Crystal & Case & Functional & Remark & Initial-state part of the Sb 3d5/2 shift (relative to Sb bonded to 3 O in gaseous Sb(OEt)3) [eV] \\
\hline
α-cristobalite SiO2(101) with 4.9 single silanols per nm² & Sb atom (in C4H9O2Sb; bonded to 2 O, and to O of the surface) of the adsorbed product of the step O-Sb(OEt)2* + H → O-Sb(OEt)(OCHMe)* + H2 (earlier: Sb(OEt)3 binds at O-H and loses OEt as EtOH), coverage 0.61 per nm² & r2SCAN ΔSCF on r2SCAN+rVV10 geometries & not checked against measurements; the product may have lower forms & 0.93 \\